Calculated properties

GdNbO4 [I41/a], -1.2% biaxial strain in the (001) plane by CHGNet 0.3.0 (machine-learned potential) => energy relative to the unstrained cell 2.844 meV/atom, mean in-plane stress, positive in tension -2.851 GPa
CoAgCu$_{6}$ [No. 25] by EAM (force field) => shear modulus (Hill average) 25.26 GPa, Young's modulus (Hill average) 70.80 GPa, Poisson's ratio (Hill average) 0.401, longitudinal speed of sound in a polycrystal 4.132 km/s, transverse speed of sound in a polycrystal 1.677 km/s, elastic Debye temperature 242.5 K